DFT (r2SCAN) gives N on O's site with added H near the interface of amorphous Al2O3 on amorphous InGa3Zn2O8 (2.5 Å into the amorphous InGa3Zn2O8 from interface 1) (remark: one site in one model; includes a wider rearrangement of the stack; an unsure charge correction; the passivant doesn't stay bonded at the defect; not checked against measurements) a binding energy of H relative to interstitial H at 5.5 Å into the amorphous InGa3Zn2O8, positive for bound, EF at the a-InGa3Zn2O8 VBM of -0.16 eV and an EB, positive when bound, relative to interstitial H 5.5 Å deep in amorphous InGa3Zn2O8, EF at the centre of the amorphous InGa3Zn2O8 gap of -0.16 eV.